Calculated properties

crystal	symmetry	case	experiment	theory	remark	result
BiSc(BO3)2	No. 148	-	-	G0W0 with spin-orbit coupling	-	computed band gap E_g 5.24 eV
LaMn2AsN	Cmcm	(112) surface	-	r2SCAN	on (112), with the saddle 0.08 eV below the gas	DFT-r2SCAN reaction barrier for NH3 dissociation starting from the free molecule and clean surface 0.00 eV
indium telluride chloride	No. 198	-	-	r²SCAN+rVV10	-	calculated density 4.76 g/cm³; decomposition energy (negative if stable) 54 meV atom⁻¹; cohesive energy per atom 2.98 eV/atom
Ti5W2O16	No. 12	-	-	r²SCAN+rVV10	-	calculated density 5.16 g/cm³; decomposition energy (negative if stable) 49 meV atom⁻¹; cohesive energy per atom 6.75 eV/atom; density of states at the Fermi level 0.04 per eV per atom
Zr15Co13Bi15	Imm2	-	-	r2SCAN	-	B_0 122 GPa
Ca3CdO4	I4/mmm	-	-	HSE06	-	computed band gap E_g 3.25 eV
KBa3MgTa3N8	No. 14	-	-	HSE06	-	computed band gap E_g 3.30 eV
alpha-bismuth tetratitanate	-	-	optical gap = 3.24 eV (monoclinic, powder, UV-Vis diffuse reflectance)	HSE06	-	computed E_g (direct) 3.95 eV; computed E_g (with SOC) 3.59 eV
GaRhO3	No. 148	-	-	HSE06	-	computed E_g (direct) 3.39 eV; computed E_g (with SOC) 3.34 eV
Zn12Sn12BiAs6P17	No. 5	-	-	r²SCANh	-	formation energy -0.26 eV/atom
Fe2Ni2S	No. 87	-	-	r2SCAN	-	B_0 96 GPa
ordered W0.5Mo0.5Se2	No. 51	neutral selenium monovacancy (VSe)	-	HSE06+D3	-	vacancy-induced change in total magnetic moment 0.00 μB
Sm3IrIn5	P321	-	-	r2SCAN	-	V/N 25.2 Å³/atom
CaFe3Ti4O12	Im-3	-	-	r²SCAN+U	-	G 113 GPa; E-modulus 288 GPa
Cs7LiPt4Br8Cl16	Cmm2	-	-	r2SCAN	-	formation energy -1.38 eV/atom
BaIr2GeSi	P4/nmm	-	-	r2SCAN	-	G 56 GPa; E-modulus 136 GPa